First-principles data

When Ti3MoAl2 intermetallic (P-3m1) is calculated with PBE, the shear modulus is 54 GPa and the Young's modulus is 142 GPa.
We ran r2SCAN on Ba2ReO3N (Immm) and found that its shear modulus is 69.2 GPa and its Young's modulus is 178 GPa.